When rhombohedral Sr3WO6 [R-3] is calculated with HSE03, the calculated band gap Eg is 4.3 eV.